Computed values

trigonal Mg2ZnO3 [P-3m1]
functional: NEVPT2
Ni²⁺ ³A_2 → ³T_2 transition energy: 1.14 eV
d–d excitation energy to the ³T_1(F) state of nickel(II): 1.91 eV
Ni²⁺ ³A_2 → ³T_1(P) transition energy: 3.46 eV

trigonal magnesium tantalate (MgTa2O6) [P321]
functional: NEVPT2
Ni²⁺ ³A_2 → ³T_2 transition energy: 0.75 eV
d–d excitation energy to the ³T_1(F) state of nickel(II): 1.29 eV
Ni²⁺ ³A_2 → ³T_1(P) transition energy: 2.99 eV

rhombohedral ZnGe(BO3)2 [R-3]
functional: NEVPT2
Ni²⁺ ³A_2 → ³T_2 transition energy: 0.94 eV
d–d excitation energy to the ³T_1(F) state of nickel(II): 1.60 eV
Ni²⁺ ³A_2 → ³T_1(P) transition energy: 3.24 eV

Mg2ZnTe3O12 [P2/c]
functional: NEVPT2
Ni²⁺ ³A_2 → ³T_2 transition energy: 0.91 eV
d–d excitation energy to the ³T_1(F) state of nickel(II): 1.61 eV
Ni²⁺ ³A_2 → ³T_1(P) transition energy: 3.25 eV